Computed values

According to DFT (r2SCAN), Pd2TaIn (space group P4/mmm) has a minimum palladium–tantalum bond distance d_min of 2.82 Å and a minimum palladium–indium bond distance d_min of 2.87 Å.

At the DFT (r2SCAN) level, MoCr2Si6 (space group C222) shows a Bader partial charge averaged over Mo sites of 0.08 e, a Bader partial charge averaged over Cr sites of 0.47 e and a Bader partial charge averaged over Si sites of -0.17 e.

At the DFT (r2SCAN) level, YPtAsO (space group P4/nmm) shows a free-carrier plasma energy without interband screening of 4.08 eV, a minimum principal-axis bare plasma energy ħω_p,min of 0.75 eV, a lowest-energy plasmon of 1.86 eV, a width of the transparency window above the plasmon of 0.04 eV, a solar energy absorption of an opaque layer of 53 % and a VLT (10 nm film) of 77 %.

At the r2SCAN+U level, chromium orthovanadate (CrVO4) (space group C2/m) shows a V quadrupolar coupling constant CQ (absolute value) of 4.29 MHz and a highest-frequency V NQR line of 0.919 MHz.